Computed values

crystal  symmetry  functional  result
NaLaBr4  P2/c  r2SCAN+rVV10  mean atoms-in-molecules (AIM) charge on Na 0.88 e; mean atoms-in-molecules (AIM) charge on La 2.04 e; mean atoms-in-molecules (AIM) charge on Br -0.73 e
TlNF  P2_1/c  r2SCAN+rVV10  mean atoms-in-molecules (AIM) charge on Tl 0.81 e; mean atoms-in-molecules (AIM) charge on N -0.02 e; mean atoms-in-molecules (AIM) charge on F -0.80 e
La4FeOS6  Cm  DFT-r2SCAN  mean atoms-in-molecules (AIM) charge on La 1.98 e; mean atoms-in-molecules (AIM) charge on Fe 0.85 e; mean atoms-in-molecules (AIM) charge on O -1.37 e; mean atoms-in-molecules (AIM) charge on S -1.23 e
Rb2SrMgBi2  Pmc2_1  r2SCAN+rVV10  mean atoms-in-molecules (AIM) charge on Rb 0.68 e; mean atoms-in-molecules (AIM) charge on Sr 1.38 e; mean atoms-in-molecules (AIM) charge on Mg 1.42 e; mean atoms-in-molecules (AIM) charge on Bi -2.08 e
Ta4NiSi  I422  DFT-r2SCAN  mean atoms-in-molecules (AIM) charge on Ta 0.69 e; mean atoms-in-molecules (AIM) charge on Ni -1.39 e; mean atoms-in-molecules (AIM) charge on Si -1.35 e
SnTa4Se8  P63/mmc  DFT-r2SCAN  mean atoms-in-molecules (AIM) charge on Sn 1.03 e; mean atoms-in-molecules (AIM) charge on Ta 1.54 e; mean atoms-in-molecules (AIM) charge on Se -0.90 e
C4H4AgF4N2NbO  Cmce  r2SCAN+rVV10  mean atoms-in-molecules (AIM) charge on F -0.71 e
C7H3NO4Pb  P21/c  r2SCAN+rVV10  mean atoms-in-molecules (AIM) charge on Pb 1.47 e; mean atoms-in-molecules (AIM) charge on C 0.65 e; mean atoms-in-molecules (AIM) charge on O -1.25 e; mean atoms-in-molecules (AIM) charge on N -1.33 e; mean atoms-in-molecules (AIM) charge on H 0.12 e
La2Rh4GeP3  P-4m2  DFT-r2SCAN  mean atoms-in-molecules (AIM) charge on La 1.58 e; mean atoms-in-molecules (AIM) charge on Rh -0.47 e; mean atoms-in-molecules (AIM) charge on Ge 0.17 e; mean atoms-in-molecules (AIM) charge on P -0.49 e
Sc4RhPdGa2  R-3m  DFT-r2SCAN  mean atoms-in-molecules (AIM) charge on Sc 1.53 e; mean atoms-in-molecules (AIM) charge on Rh -1.95 e; mean atoms-in-molecules (AIM) charge on Pd -1.72 e; mean atoms-in-molecules (AIM) charge on Ga -1.23 e
Ba3Cr2O7  P-1  r2SCAN+U  mean atoms-in-molecules (AIM) charge on Ba 1.55 e; mean atoms-in-molecules (AIM) charge on Cr 2.03 e; mean atoms-in-molecules (AIM) charge on O -1.24 e
Ba6Pd2HBr3  C2/m  r2SCAN+rVV10  mean atoms-in-molecules (AIM) charge on Ba 1.17 e; mean atoms-in-molecules (AIM) charge on Pd -1.77 e; mean atoms-in-molecules (AIM) charge on H -0.84 e; mean atoms-in-molecules (AIM) charge on Br -0.89 e
Ba2IrAu  P2_1/m  DFT-r2SCAN  mean atoms-in-molecules (AIM) charge on Ba 1.18 e; mean atoms-in-molecules (AIM) charge on Ir -1.27 e; mean atoms-in-molecules (AIM) charge on Au -1.09 e
Cs2CoTeO6  C2/m  r2SCAN+U  mean atoms-in-molecules (AIM) charge on Cs 0.90 e; mean atoms-in-molecules (AIM) charge on Co 1.60 e; mean atoms-in-molecules (AIM) charge on Te 3.28 e; mean atoms-in-molecules (AIM) charge on O -1.11 e
SrMgZn2Ge2  P-3m1  DFT-r2SCAN  mean atoms-in-molecules (AIM) charge on Sr 1.37 e; mean atoms-in-molecules (AIM) charge on Mg 1.61 e; mean atoms-in-molecules (AIM) charge on Zn -0.19 e; mean atoms-in-molecules (AIM) charge on Ge -1.30 e
Ti3Pd12Zn  P4/mmm  DFT-r2SCAN  mean atoms-in-molecules (AIM) charge on Ti 1.59 e; mean atoms-in-molecules (AIM) charge on Pd -0.44 e; mean atoms-in-molecules (AIM) charge on Zn 0.52 e
Sc2TeO6  P321  DFT-r2SCAN  mean atoms-in-molecules (AIM) charge on Sc 2.17 e; mean atoms-in-molecules (AIM) charge on Te 3.48 e; mean atoms-in-molecules (AIM) charge on O -1.30 e
Ba3AuIn3  C2/m  DFT-r2SCAN  mean atoms-in-molecules (AIM) charge on Ba 1.16 e; mean atoms-in-molecules (AIM) charge on Au -1.24 e; mean atoms-in-molecules (AIM) charge on In -0.75 e
SrNi2F8  C2  r2SCAN+U  mean atoms-in-molecules (AIM) charge on Sr 1.77 e; mean atoms-in-molecules (AIM) charge on Ni 1.75 e; mean atoms-in-molecules (AIM) charge on F -0.66 e
LaGaN  Cmcm  DFT-r2SCAN  mean atoms-in-molecules (AIM) charge on La 1.72 e; mean atoms-in-molecules (AIM) charge on Ga 0.00 e; mean atoms-in-molecules (AIM) charge on N -1.72 e
LiSr2TcO6  P2_1/c  DFT-r2SCAN  mean atoms-in-molecules (AIM) charge on Li 0.91 e; mean atoms-in-molecules (AIM) charge on Sr 1.65 e; mean atoms-in-molecules (AIM) charge on Tc 2.71 e; mean atoms-in-molecules (AIM) charge on O -1.15 e
Fr2CuSb  Cmcm  r2SCAN+rVV10  mean atoms-in-molecules (AIM) charge on Fr 0.68 e; mean atoms-in-molecules (AIM) charge on Cu -0.26 e; mean atoms-in-molecules (AIM) charge on Sb -1.09 e
CuMg14MnO16  Pmmm  r2SCAN+U  mean atoms-in-molecules (AIM) charge on Cu 0.98 e; mean atoms-in-molecules (AIM) charge on Mg 1.74 e; mean atoms-in-molecules (AIM) charge on Mn 1.57 e; mean atoms-in-molecules (AIM) charge on O -1.69 e
Y3Ru2Au  P4/mmm  DFT-r2SCAN  mean atoms-in-molecules (AIM) charge on Y 1.57 e; mean atoms-in-molecules (AIM) charge on Ru -1.65 e; mean atoms-in-molecules (AIM) charge on Au -1.40 e
Rb2NaHgCl5  Cmc2_1  r2SCAN+rVV10  mean atoms-in-molecules (AIM) charge on Rb 0.86 e; mean atoms-in-molecules (AIM) charge on Na 0.87 e; mean atoms-in-molecules (AIM) charge on Hg 0.94 e; mean atoms-in-molecules (AIM) charge on Cl -0.71 e
Au5Zn6  Immm  DFT-r2SCAN  mean atoms-in-molecules (AIM) charge on Au -0.68 e; mean atoms-in-molecules (AIM) charge on Zn 0.56 e
C4H10N4S2  P21/c  r2SCAN+rVV10  mean atoms-in-molecules (AIM) charge on C 0.41 e; mean atoms-in-molecules (AIM) charge on H 0.33 e; mean atoms-in-molecules (AIM) charge on N -1.30 e; mean atoms-in-molecules (AIM) charge on S 0.16 e
Ag3BiCd2O6  C2/m  DFT-r2SCAN  mean atoms-in-molecules (AIM) charge on Ag 0.53 e; mean atoms-in-molecules (AIM) charge on Bi 2.54 e; mean atoms-in-molecules (AIM) charge on Cd 1.33 e; mean atoms-in-molecules (AIM) charge on O -1.13 e
Rb3Np3SnS8  R-3m  r2SCAN+rVV10  mean atoms-in-molecules (AIM) charge on Rb 0.81 e; mean atoms-in-molecules (AIM) charge on Np 1.94 e; mean atoms-in-molecules (AIM) charge on Sn 1.37 e; mean atoms-in-molecules (AIM) charge on S -1.20 e
SrAlF6  R-3m  DFT-r2SCAN  mean atoms-in-molecules (AIM) charge on Sr 1.78 e; mean atoms-in-molecules (AIM) charge on Al 2.64 e; mean atoms-in-molecules (AIM) charge on F -0.74 e
Ca2Cu3AgGa4  P-4m2  DFT-r2SCAN  mean atoms-in-molecules (AIM) charge on Ca 1.40 e; mean atoms-in-molecules (AIM) charge on Cu -0.53 e; mean atoms-in-molecules (AIM) charge on Ag -0.55 e; mean atoms-in-molecules (AIM) charge on Ga -0.16 e
AgF3  P6122  DFT-r2SCAN  mean atoms-in-molecules (AIM) charge on Ag 1.58 e; mean atoms-in-molecules (AIM) charge on F -0.53 e